rev-vdW-DF2 predicts that N₂(a) → 2 N(a) over Cu(111) has a stretched N–N distance of the dissociating bond in the transition state of 2.00 Å, a modulus of the imaginary harmonic frequency of the transition structure on a rigid slab of 394 cm-1, a Bader charge on the adsorbate in the transition state (net) of -1.43 e and a ZPE correction to Ea,fwd of -0.03 eV.
r2SCAN predicts that Mo on Ta's site at the coherent twin boundary on (112) in Ta in Im-3m (after shear displacement parallel to the boundary plane, starting from the ideal structure) has a Bader charge on Mo at the site closest to the fault plane of -0.60 e, a d_min(Mo–X) at the site nearest the fault plane, X = any neighboring atom of 2.758 Å, a Bader charge of Mo far from the fault of -0.65 e, a Mo nearest-neighbour distance far from the fault plane of 2.804 Å and a defect relaxation volume away from the fault, in the bulk-like region of -2.7 Å3.
r2SCAN predicts that LiCu₂Si in Fm-3m (remark: not checked against measurements) has a G/A (ballistic) across (001) of 0.812 ×10¹⁵ S/m², a G/A (ballistic) across (110) of 0.814 ×10¹⁵ S/m², a G/A (ballistic) across (111) of 0.837 ×10¹⁵ S/m² and an orientation-averaged ballistic conductance per unit area of 0.822 ×10¹⁵ S/m².
r2SCAN gives an O atom (bonded to 2 In and 2 Zn; 2.33 Å from the defect) at interstitial H (charge +1; as a hydroxyl; nearest metals Zn at 2.5 Å, In at 2.6 Å, In at 2.6 Å, Zn at 2.6 Å and Zn at 2.9 Å) in amorphous In-Zn oxide (In:Zn = 1:1) (remark: not checked against measurements; a learned potential made the glass; includes a lasting rearrangement of the glass; without the cell's charged background, about 0.2 eV higher per unit of positive charge; with the core hole its sign may differ) an O 1s binding energy shift without final-state effects, relative to the O average in the defect-free film of -0.07 eV and an initial-state chemical shift of the O 1s XPS binding energy from the same atom's defect-free value of 0.04 eV.
B3LYP-D4/C-PCM gives the first intermediate in the aqueous cleavage of the Si-Si bond of Si(OH)3-SiH3 (a cluster model of silicon) by NH2O⁻ (3 further explicit waters, etchant at 1 mol/L, associative path; at this point: adduct) a Si–Si(leaving group) distance of 2.366 Å.
r²SCAN+rVV10 gives B on Se's site in γ-InSe in R3m (on the 3a site with 3 In neighbours at a mean 2.65 Å) a QTAIM charge of the B atom with the defect in the 0 charge state of -0.71 e and a QTAIM charge of the B atom with the defect in the -1 charge state of -0.74 e.
transition-state theory on PBE0-D3(BJ) gives the gas-phase reaction Si3H8 + NH3 → SiH(SiH3)2(NH2) + H2 (remark: not checked against measurements; the barrier from the reactants' complex may be much higher) a lg(k′/s⁻¹) at 200 °C and 100 Pa coreactant partial pressure, pseudo-first-order of -13.3, a lg(k′/s⁻¹) at 300 °C and 100 Pa coreactant partial pressure, pseudo-first-order of -10.5 and a lg(k′/s⁻¹) at 400 °C and 100 Pa coreactant partial pressure, pseudo-first-order of -8.6.
r²SCAN ΔSCF on r²SCAN+rVV10 geometries predicts that a surface O atom (bonded to 2 Hf, and to Hf of the adsorbate; 0.7 Å below the adsorbate-free surface's top heavy atom) beside the adsorbed product of the step O-H* + HfCl4 → O-HfCl3* + HCl on hydroxylated (001) face of monoclinic-phase HfO₂ bearing 7.6 bridging OH groups per square nanometer (θ = 0.95 nm⁻²) (remark: its lab check passed, but had no case like this; the product may have lower forms) has a binding energy Eb of the oxygen 1s level with respect to the vacuum level of the surface without adsorbates (calibrated to one measured line) of 535.02 eV, an O 1s binding energy shift relative to the substrate peak of -0.28 eV, an initial-state contribution to the O 1s core-level shift relative to the substrate peak of -0.32 eV and a final-state relaxation term in BE(O 1s) − BE(substrate O 1s) of 0.04 eV.
LAK on r²SCAN geometries gives a Ga atom (bonded to 5 O; 3.54 Å from the defect) at an O vacancy (charge 0; the missing O was bonded to 1 In, 1 Ga and 1 Zn; nearest metals In at 1.4 Å, Ga at 1.6 Å, Zn at 2.3 Å, Zn at 2.8 Å and Zn at 3.0 Å) in non-crystalline InGaZnO₄ (remark: such values missed their lab check; a learned potential made the glass) a ⁷¹Ga NMR quadrupolar coupling parameter C_Q of 21.2 MHz.
ωB97X-D3(BJ) predicts that gaseous WCl2(NH2) (name: amidodichlorotungsten) has an energy of zero-point vibrations of 0.757 eV, a minimum harmonic frequency ω_min of 95 cm-1 and a highest harmonic frequency ω_max of 3635 cm-1.
HSE06-D3(BJ)//r²SCAN+rVV10 gives a full inhibitor layer of 3-hexyne (bound by hexyne + H* → C6H11*) on Cu2O(100) with 5.6 bridging OH per nm² (a model of copper's native oxide) (1.43 nm² cell, 2.8 molecules per nm²) (remark: r2SCAN+rVV10 missed its lab check on layers' densities and losses; this layer may not form) a total reaction energy of the layer divided by its number of molecules of -1.80 eV and an adsorption reaction energy of the weakest-bound molecule in the layer (negative = exothermic) of -1.90 eV.
r²SCAN+rVV10 predicts that polar orthorhombic Hf₀.₅Zr₀.₅O₂ (space group 29) with cation-site Cr at 18.8% and compensating O vacancies on 4.69% of the O sublattice (zero stress, one Hf₁₃Zr₁₃Cr₆O₆₁ special quasirandom structure (SQS)) has an effective coordination number (ECN) of O of 3.3 and an average bond distance of O to its bonded neighbors of 2.099 Å.